Calculated properties

With the study of a defect in HSE06 (in r2SCAN+rVV10's lattice), we obtain for a Se-site vacancy in YSb₃Se₆ (#11) a depth of the deepest anion vacancy level from the nearest band edge (HSE06) of 0.50 eV and a donor level below the CBM (HSE06) of 0.50 eV.
With the study of a defect in HSE06 (with r2SCAN+rVV10's lattice and size correction), we obtain for Te vacancy in CsAuTe (Pmma) a depth of the deepest anion vacancy level from the nearest band edge (HSE06) of 0.21 eV and a donor level below the CBM (HSE06) of 1.58 eV.